β-silicon nitride, Au atom occupying a Si lattice site, charge 0, spin 1/2, about C1 symmetry, nucleus: N with 3 Si at 1.78 to 1.81 Å, 3.15 Å from the atom with the most spin
functional: PBEsol on HSE06 geometries
remark: the ground state is unsure
isotropic ¹⁴N hfcc: 4.09 MHz
¹⁴N dipolar HFCC A_dip (A∥ = A_iso + 2A_dip): 1.37 MHz
CQ(¹⁴N): -1.11 MHz
net spin within the atom's Voronoi cell: 0.026 electrons

wurtzite gallium nitride, Fe atom occupying a Ga lattice site, charge -1, spin 2, about Cs symmetry, nucleus: N with 3 Ga at 1.90 to 1.91 Å and 1 Fe at 2.06 Å, 2.06 Å from the atom with the most spin
functional: PBEsol on HSE06 geometries
remark: not a gapped ground state in this method
isotropic ¹⁴N hfcc: 3.19 MHz
¹⁴N dipolar HFCC A_dip (A∥ = A_iso + 2A_dip): 0.69 MHz
CQ(¹⁴N): -1.11 MHz
net spin within the atom's Voronoi cell: 0.090 electrons

Si2N2O (Cmc21), Al on Si's site next to a vacancy of O, charge 0, spin 1/2, about C1 symmetry, nucleus: N with 3 Si at 1.71 to 1.74 Å, 1.71 Å from the atom with the most spin, the 3rd highest in isotropic coupling's size of 3 such
functional: DD-PBE0 on HSE06 geometries
remark: this charge is never the stable one
isotropic ¹⁴N hfcc: 18.0 MHz
¹⁴N dipolar HFCC A_dip (A∥ = A_iso + 2A_dip): 3.72 MHz
CQ(¹⁴N): -2.09 MHz
net spin within the atom's Voronoi cell: 0.070 electrons

wurtzite aluminum nitride, interstitial Al, charge +2, spin 1/2, about C3v symmetry, nucleus: N with 4 Al at 1.87 to 1.89 Å, 5.7 Å from the atom with the most spin, mean of 3 alike
functional: PBEsol on HSE06 geometries
remark: this charge is never the stable one; rough, as it's sensitive to the k-mesh
isotropic ¹⁴N hfcc: 5.69 MHz
¹⁴N dipolar HFCC A_dip (A∥ = A_iso + 2A_dip): 0.28 MHz